First-principles data

formula & case & method & remark & intrinsic switching field from the maximum slope of the energy path, forward [MV/cm] & intrinsic Ec from the steepest slope of the path (backward) [MV/cm] \\
\hline
wurtzite AlN co-doped with Zn (16.7% of cation sites) and Zr (16.7% of cation sites) & (0001) film at -1% biaxial strain, one quasi-random Al32Zn8Zr8N48 cell, uniform polarization reversal through the layered hexagonal structure & DFT (r2SCAN) & the same calculation in r2SCAN+rVV10 missed its lab check; real films switch at far lower fields & 31.9 & 32.0 \\